First-principles data

With r2SCAN, we obtain for interstitial Na at the perfect screw dislocation in CdTe (F-43m) (Burgers vector 1/2⟨110⟩, line along ⟨110⟩, core structure: shuffle set, in the middle of a six-membered ring, one defect per 18.5 Å of line) a shortest interatomic distance to Na at the core in charge state +1 of 2.98 angstrom, a Löwdin charge on Na at the dislocation core in charge state +1 of 0.59 e, a distance of the lowest-energy site from the dislocation core centre, charge state +1 of 3.0 angstrom and an excess Voronoi cell volume in the defect-free core at its preferred segregation site (charge state +1) of -1.4 %.